## an extra W atom in amorphous Ti47N33O20, relaxed from the largest voids, mean over sites
RPBE on r²SCAN geometries results
remark: the same calculation in r2SCAN missed its lab check; a learned potential made the glass; single hops understate the barrier to diffusion
single-hop diffusion barrier, easiest hop: 1.61 eV
E_sol at the TS of the minimum-barrier hop (vs. bulk W): 4.18 eV